1. Mn5NbV4 (101) surface (#123), d_slab = 5.6 Å: r²SCAN+rVV10 (remark: doubtful: it includes the strain energy of another functional's geometry) surface energy 3.89 J/m²
2. AlGa2 (001) surface (#123), d_slab = 18.4 Å: PET-MAD-S 1.6 (machine-learned potential) surface energy 0.71 J/m²
3. MgCoAs (Pnma), (110) surface, 6.7 Å film: r²SCAN+rVV10 (remark: doubtful: it includes the strain energy of another functional's geometry) surface energy 1.50 J/m²
4. Pt3Rh (11-20) surface (#166), d_slab = 12.4 Å: r²SCAN+SOC (remark: doubtful: it includes the strain energy of another functional's geometry) surface energy 2.19 J/m²
5. NiAuSn4 (P21/c), (001) surface, 13.2 Å film: rev-vdW-DF2 (remark: doubtful: it includes the strain energy of another functional's geometry) surface energy 0.49 J/m²
6. BaAs3 (P21/c), (010) surface, 7.8 Å film: rev-vdW-DF2 (remark: doubtful: it includes the strain energy of another functional's geometry) surface energy 0.55 J/m²
7. BiGa2P (110) surface (#122), d_slab = 8.3 Å: WC (remark: doubtful: it includes the strain energy of another functional's geometry) surface energy 0.56 J/m²
8. Ag5MgPd6 (010) surface (#65), d_slab = 6.0 Å: r2SCAN meta-GGA surface energy 1.31 J/m²
9. RhPdGa (I4mm), (110) surface, 12.3 Å film: HSE06 hybrid DFT (remark: doubtful: it includes the strain energy of another functional's geometry) surface energy 1.55 J/m²
10. Br2Cl4Rb2Zr (101) surface (#87), d_slab = 6.0 Å: HSE06 hybrid DFT surface energy 0.05 J/m²
11. Ca3SrZn (010) surface (#8), d_slab = 6.2 Å: HSE06 hybrid DFT (remark: doubtful: it includes the strain energy of another functional's geometry) surface energy 0.51 J/m²
12. ordered Mg0.6Zn0.4 (100) surface (#71), d_slab = 8.8 Å: r2SCAN meta-GGA surface energy 0.93 J/m²
13. Zr3NbC2N2 (R-3m), (11-20) surface, 4.8 Å film: r²SCAN+SOC (remark: doubtful: it includes the strain energy of another functional's geometry) surface energy 3.23 J/m²
14. Al4Ti2Y (100) surface (#139), d_slab = 10.3 Å: HSE06 hybrid DFT (remark: doubtful: it includes the strain energy of another functional's geometry) surface energy 1.84 J/m²
15. NZnZr3 (110) surface (#63), d_slab = 12.7 Å: BEEF-vdW (remark: doubtful: it includes the strain energy of another functional's geometry) surface energy 2.03 J/m²
16. Al3In2PdY3 (10-10) surface (#189), d_slab = 12.3 Å: DFT-LDA (remark: doubtful: it includes the strain energy of another functional's geometry) surface energy 1.45 J/m²
17. PtNi2CuAl2 (P4mm), (110) surface, 6.2 Å film: MACE-MPA-0 (machine-learned potential) surface energy 1.36 J/m²
18. Cd4MgS3Te2 (100) surface (#119), d_slab = 6.5 Å: PET-OMat-S+D3(BJ) (machine-learned potential) surface energy 0.50 J/m²
19. CN2Zr6 (10-10) surface (#162), d_slab = 19.6 Å: HSE06 hybrid DFT (remark: doubtful: it includes the strain energy of another functional's geometry) surface energy 1.99 J/m²
20. Ag2CuSbTe4 (100) surface (#121), d_slab = 15.5 Å: r2SCAN meta-GGA surface energy 0.38 J/m²
21. strontium zirconate (001) surface (#15), d_slab = 11.1 Å: r2SCAN meta-GGA surface energy 1.06 J/m²
22. Ga2AsSb (P21), (100) surface, 11.4 Å film: r2SCAN meta-GGA surface energy 0.19 J/m²
23. Nb8Pd (001) surface (#69), d_slab = 20.6 Å: r2SCAN meta-GGA surface energy 2.56 J/m²
24. CuGa2Pd3 (110) surface (#123), d_slab = 4.4 Å: r²SCAN+SOC (remark: doubtful: it includes the strain energy of another functional's geometry) surface energy 1.09 J/m²